Calculated properties

Q: What does PBEsol give for potassium on the indium site in rhombohedral ZnInGaO<sub>4</sub> [R3m, rhombohedral] (ordered structure, -2 charge state) (remark: its small supercell probably lowers the symmetry)?
A: The K-O bond length (3 nearest O atoms) is 2.48 angstrom, the K–O stretching force constant for the 3 nearest O neighbors is 2.7 eV/Å², the 4th to 6th shortest K–O interatomic distance is 2.50 angstrom and the K–O stretching force constant for the 4th to 6th nearest O atoms is 2.4 eV/Å².